Computed values

Crystal; Symmetry; Case; Functional; Remark; Highest Γ-point phonon frequency [cm⁻¹]
monoclinic Ca₂FeCo₃Si₂P₂; C2; (001) biaxial strain, ε∥ = +2.4%, ε⊥ = 0; r2SCAN meta-GGA; without LO-TO splitting; 395
trigonal Cd₂Hg₄STe₅; P3m1; [11̄00] axis strained by +1.5%, remaining dimensions unchanged; r2SCAN meta-GGA; without LO-TO splitting; 259
cubic Ag₃Pd; Pm3̄m; -; PET-OMAD-S (machine-learned potential); without LO-TO splitting; 190
rhombohedral KNa₂Au₃P₂; R3̄m; -; PET-MAD-S 1.6 (machine-learned potential); without LO-TO splitting; 342